When the reaction O-W(NtBu)2(NMe2)* + NH3 → O-W(NtBu)(NH2)(NHtBu)(NMe2)* (addition across a double bond; following O-H* + W(NtBu)2(NMe2)2 → O-W(NtBu)2(NMe2)* + HNMe2; the grafted W is bonded to one O of the surface) on α-cristobalite SiO2(101) with 4.9 single silanols per nm² (1.63 nm² cell) is calculated with r2SCAN+rVV10 (remark: charges from the smooth valence density), the net charge on the reacting W atom from Bader analysis of the transition state is 2.52 e and the net charge on the reacting H atom from Bader analysis of the transition state is 0.51 e.